La₂ZnTi₂O₈ [P4̄m2, #115], free holes by HSE06+SOC => thermoelectric power (TEP) at 600 K with doping of 1e+18 per cubic centimetre 784 uV/K, thermoelectric power (TEP) at 600 K with doping of 1e+19 per cubic centimetre 586 uV/K, thermoelectric power (TEP) at 600 K with doping of 1e+20 per cubic centimetre 389 uV/K, thermoelectric power (TEP) at 600 K with doping of 1e+21 per cubic centimetre 204 uV/K
La₂PdO₂ [I4/mmm, #139] by HSE06 => clamped-ion dielectric permittivity ε(∞) 15.6, optical refractive index 3.95, optical birefringence 1.835, reflectance in the transparent region below the gap 0.355, high-frequency polarizability α∞ 20.5 Å³ per formula unit
SrSc₄Si₅O₁₇ [P2₁/m, #11] by r²SCAN => average on-site harmonic force constant for strontium 95 N/m, average on-site harmonic force constant for scandium 259 N/m, average on-site harmonic force constant for silicon 735 N/m, average on-site harmonic force constant for oxygen 315 N/m
half-Heusler ZrPtSn by r²SCAN => highest longitudinal piezoelectric constant e 0.02 C/m², highest longitudinal piezoelectric charge constant d 0.1 pC/N, highest shear-mode piezoelectric charge coefficient 0.2 pC/N, magnitude of the hydrostatic piezoelectric strain constant 0.0 pC/N, piezoelectric voltage constant g33 maximized over crystal orientation 0.8 mV m/N, max. thickness-mode k² 0.0 %
BaSrZnF₆ [P3̄1c, #163] by r²SCAN (remark: has imaginary modes) => phonon ω_min (imaginary modes negative) -36 cm-1, phonon cutoff frequency 423 cm-1
Ag₃SbSe₄ [I4̄2m, #121] by r2SCAN+SOC (remark: The undoped crystal's own electrons and holes change the coefficient by 10 μV/K or more up to 10¹⁹ per cm³ at 300 K, up to 10²⁰ at 600 K and up to 10²⁰ at 900 K, and the second set's often at heavier doping and lower temperature too. Those values, of which some even have their sign reversed, hang on the gap, and on giving electrons and holes the same relaxation time. r2SCAN can close a real gap. HSE06 gives these bands a gap of 0.45 eV) => undoped a-axis Seebeck coefficient at 300 K -65 uV/K, undoped a-axis Seebeck coefficient at 600 K -51 uV/K, undoped a-axis Seebeck coefficient at 900 K -48 uV/K, c-axis Seebeck coefficient αc (undoped, T = 300 K) -59 uV/K, c-axis Seebeck coefficient αc (undoped, T = 600 K) -41 uV/K, c-axis Seebeck coefficient αc (undoped, T = 900 K) -9 uV/K
CuGa₃P₂Se₂ [P4̄m2, #115], free holes by r2SCAN+SOC (remark: The undoped crystal's own electrons and holes change the coefficient by 10 μV/K or more up to 10¹⁹ per cm³ at 900 K, and the second set's often at heavier doping and lower temperature too. Those values hang on the gap, and on giving electrons and holes the same relaxation time. r2SCAN usually makes a gap too narrow. HSE06 gives these bands a gap of 1.53 eV) => peak relaxation-time-normalized power factor at 300 K 15 ×10¹⁰ W/(m K² s), peak relaxation-time-normalized power factor at 600 K 39 ×10¹⁰ W/(m K² s), peak relaxation-time-normalized power factor at 900 K 55 ×10¹⁰ W/(m K² s)
Cu2MgS2 [P-3m1], electrons by HSE06+SOC => peak relaxation-time-normalized power factor at 300 K 1.8 ×10¹⁰ W/(m K² s), peak relaxation-time-normalized power factor at 600 K 6.2 ×10¹⁰ W/(m K² s), peak relaxation-time-normalized power factor at 900 K 20 ×10¹⁰ W/(m K² s)